formula	case	method	remark	result
H-covered Si(001)-2×1	band of the Ge-H stretch of GeH bonded to three Si (one mode per cell) at the reacting site after the step H* + H* → H2(g) (with one atom from each of two neighbouring top atoms that aren't dimerised (SiH-H and GeH-H); each site atom also has an outer H), 2.4 nm² cell	r²SCAN+rVV10	the product may have lower forms	harmonic wavenumber 2070 cm-1; anharmonic wavenumber (Morse estimate) 1991 cm-1; harmonic wavenumber with D in place of H 1474 cm-1
a-SiO2 (4.1 OH/nm²)	band of the torsion of OH bonded to Si (one mode per cell) at the reacting site before the step O-H* + SiH3(NiPr2) → O-SiH3* + HNiPr2, simulation cell of 1.5 nm²	rev-vdW-DF2	such values missed their lab check in r2SCAN+rVV10; one small patch, and a learned potential made the glass; less sure, as it couples to atoms that were held	harmonic wavenumber 546 cm-1